Simulation summary

At the DFT-r2SCAN level, chalcopyrite copper indium selenide (I-42d, tetragonal) (temperature: 300) shows a four-phonon scattering fraction for heat-carrying modes at 300 K from the Boltzmann transport equation with r2SCAN of 19.3 % and a Λ50 at 300 K (phonon BTE, r2SCAN) of 296.8 nm.
According to DFT-r2SCAN, Sr2PdGa3 (P6/mmm, hexagonal) has a crystallographic density Dx of 5.33 g/cm^3, a formation energy ΔEcp relative to the most competing phases of 67 meV atom⁻¹, a cohesive energy of the solid of 3.30 eV/atom and a density of states at the Fermi level of 0.70 per eV per atom.
At the HSE06 with spin-orbit coupling where it matters, over all directions level, Mg2Ge2As3P (C2) shows an electron effective mass m* of 0.16 m₀.
At the DFT-r2SCAN level, NaCaSiO3(OH) (P21, monoclinic) shows a shear modulus of 48 GPa and a Young modulus of 122 GPa.